First-principles data

When cubic K2NaNiF6 in Fm-3m is calculated with r2SCAN (remark: the magnetic order is undecided), the magnetic moment is 0.00 Bohr magnetons per atom. We ran r²SCAN+U on orthorhombic Rb2NaTiF6 in Immm (remark: the magnetic order is undecided) and found that its magnetic moment is 0.10 Bohr magnetons per atom. We ran r²SCAN+rVV10 on CuFeI4 in I222 and found that its magnetic moment is 0.00 Bohr magnetons per atom. We ran PBEsol on AgAu2RhO4 in C2/m and found that its magnetic moment is 0.00 Bohr magnetons per atom. We ran PBEsol on Zr2Nb2Cu3 in P6/mmm and found that its magnetic moment is 0.00 Bohr magnetons per atom. When K5IO6 in C2/m is calculated with r2SCAN, the magnetic moment is 0.00 Bohr magnetons per atom. We ran r2SCAN on triclinic Cu5F14 in P-1 and found that its magnetic moment is 0.47 Bohr magnetons per atom. When monoclinic Li2ZnSnSe4 in Pc is calculated with HSEsol, the magnetic moment is 0.00 Bohr magnetons per atom. We ran r2SCAN on ScMn4Be8 in I4/mmm and found that its magnetic moment is 0.00 Bohr magnetons per atom. When orthorhombic strontium indium sulfide in Cccm is calculated with PBE, the magnetic moment is 0.00 Bohr magnetons per atom. We ran PBE on tetragonal V3Cr2C2H4 in I4/mmm and found that its magnetic moment is 0.00 Bohr magnetons per atom. When tetragonal RbCrH4 in P4/mmm is calculated with r2SCAN, the magnetic moment is 0.00 Bohr magnetons per atom. We ran r2SCAN on Co4Cr16O39 in Pmm2 (remark: the magnetic order is undecided) and found that its magnetic moment is 0.44 Bohr magnetons per atom. When orthorhombic KYbF3 in Pnma is calculated with PBE, the magnetic moment is 0.02 Bohr magnetons per atom. We ran r2SCAN on cubic HfFe3Co8Al4 in Pm-3m and found that its magnetic moment is 1.00 Bohr magnetons per atom. We ran r²SCAN+U on LiVO2 in P63mc and found that its magnetic moment is 0.00 Bohr magnetons per atom.